Calculated properties

r2SCAN+U gives Ba₃CrNb₂O₉ (P-3m1) (remark: without LO-TO splitting) a highest optical phonon frequency at Γ of 717 cm⁻¹.
r2SCAN+rVV10 predicts that GeP2Se6 (R3) has a V/N of 24.8 A^3/atom.